DFT results

Ta2VO6 (space group P4_2/mnm) by r2SCAN+U => bulk modulus 206 GPa
HgSn15S16 (space group Cmc21) by r2SCAN+rVV10 => bulk modulus 30 GPa
Te6S3O20 (space group Pm) by r2SCAN+D4 => bulk modulus 33 GPa
YScO3 (space group Ibca) by DFT (r2SCAN) => bulk modulus 162 GPa
Si3P2S3 (space group Fm-3m) by DFT (r2SCAN) => bulk modulus 25 GPa
LiIrPd3Zn3 (space group Cmme) by DFT (r2SCAN) => bulk modulus 153 GPa
CdBeO2 (space group I-42d) by DFT (r2SCAN) => bulk modulus 154 GPa
Zr11WC12 (space group C2/m) by DFT (r2SCAN) => bulk modulus 243 GPa